Simulation summary

monoclinic Ag10Cu2Sn3Sb [Pm], neutral silver vacancy (site 6 of 10), 32-site supercell, all Δμ = 0 relative to the elemental phases by PET-OMAD-S (machine-learned potential) → formation energy E_f 0.38 eV
monoclinic ordered W0.5Mo0.5Se2 [C2/m], freestanding sheet, 2-layer by r2SCAN+D3(BJ) → m_h* (harmonic average over directions) 1.277 m_e